DFT results

Q: What does rev-vdW-DF2 give for an atomically thin sheet of Sn4SeS3 in No. 6 (2L)?
A: The mean electron effective mass is 0.18 m_e.